Simulation summary

Q: What does optB86b-vdW on r²SCAN geometries give for Mo on the Ti site (MoTi) in orthorhombic titanium disilicide (TiSi$_2$) (space group Fddd) (element-rich limits at μ$_i$ = μ$_i$(pure element) or where a vacancy formation energy reaches zero, other compounds neglected) (remark: not checked against measurements)?
A: The Mo impurity formation energy in the Ti-rich limit, referenced to bulk Mo is 0.19 eV and the Mo impurity formation energy in the Si-rich limit, referenced to bulk Mo is -1.46 eV.

Q: What does RPBE on r²SCAN geometries give for vacancy-mediated Na diffusion in tetragonal titanium trialuminide (TiAl$_3$) (space group I4/mmm) (replacing aluminum, paired with a vacancy on the Al sublattice, rich limits from elemental solids or vacancy formation energy falling to zero, secondary compounds ignored) (remark: the same calculation in r2SCAN missed its lab check; an upper bound; diffusion in real samples may be far faster)?
A: The Q with thermal equilibrium vacancies (Ti-rich limit) is 2.71 eV and the Q with thermal equilibrium vacancies (Al-rich limit) is 3.22 eV.

Task: estimate the a mean-field microkinetic model on r²SCAN+rVV10//rev-vdW-DF2 (worse than guessing on published processes) result for Rh thermal ALD on Rh(111) with a RhCp(C2H4)2–CH$_3$CH$_2$I–H$_2$ pulse sequence (doses: 10 Pa for 2 s then 100 Pa for 10 s then 100 Pa for 10 s, with 5 s purges) (remark: this model missed its lab check; the model has no sink for the precursor's carbon, so any that stays limits growth; the slab's lower magnetic state isn't used; near this end, the cycles swing, perhaps falsely, and their mean is taken).
Answer: lower limit of the ALD temperature window (scanned from 50 to 400 °C) 200 °C

Task: estimate the r²SCAN-D4//ωB97X-D3(BJ) result for the dissociation of an isolated PdO(OH) molecule into Pd(OH) and O⁻ upon capture of a free electron (remark: not checked against measurements).
Answer: thermochemical threshold at 0 K 2.00 eV

Q: What does LC-ωPBE-D3(BJ)/SMD//B3LYP-D4 give for the aqueous oxidation of the Si-As bond of SiH2(OH)-AsH2 (a cluster model of arsenic-doped silicon) by HO2⁻ (3 more waters included explicitly, 1 mol dm⁻³ etchant, oxidation proceeds stepwise) (remark: this method missed its lab check)?
A: The Gibbs free energy of activation ΔG‡ at 25 °C for the greatest climb from the reactants or any previously reached minimum is 59.1 kJ mol⁻¹ and the log10 of the Eyring rate constant per bond (s⁻¹) at 25 °C and 1 M etchant is 2.4.

Task: estimate the PBE0-D3(BJ)//ωB97X-D3(BJ) result for the gas-phase dissociative electron attachment e⁻ + HfCpH3 → HfCpH2 + H⁻ (remark: not checked against measurements).
Answer: thermochemical threshold at 0 K 2.64 eV

Q: What does r²SCAN+rVV10 give for the reaction Hf-N + NH3 → Hf-NH2 + H-N of one molecule with one Hf-N bond in vitreous Hf$_2$Si$_2$O$_5$N$_2$ (one representative 2.33 Å Hf–N bond, first shell of attacked Hf: 6 O + 1 N, of leaving N: 1 Si + 3 Hf at 90°, 101° and 114° from the bond, values for the reacted structure) (remark: a learned potential made the glass; other bonds change too)?
A: The separation between the Hf under attack and the departing N is 3.57 Å, the Hf–N_mol distance at the attacked Hf is 2.06 Å, the distance between the N of the molecule and the transferred H is 3.70 Å and the distance between the leaving N and the transferred H is 1.03 Å.

Q: What does ωB97M-V/SMD//B3LYP-D4 give for the aqueous cleavage of the In-O bond of [In(OH)3-OSi(OH)3]⁻ (a cluster model of a silicate of In) by HF2⁻ (3 further explicit waters, etchant at 1 mol/L, a path on which the metal first binds the new group) (remark: this method missed its lab check; continuum solvation is poor at so high a charge; includes the metal's uptake of water; the metal may hold too few waters; forms with a further bridge, which can be much lower, were left out)?
A: The G$_{rel}$ of intermediate 3 (bond intact, new non-H2O ligand on metal, zero at separated reactants, 25 °C) is -10.9 kJ mol⁻¹, the ΔG(TS4) vs. separated reactants (In–O cleavage, 25 °C) is -2.0 kJ mol⁻¹ and the Gibbs free energy of the product complex relative to the separated reactants at 25 °C is -21.4 kJ mol⁻¹.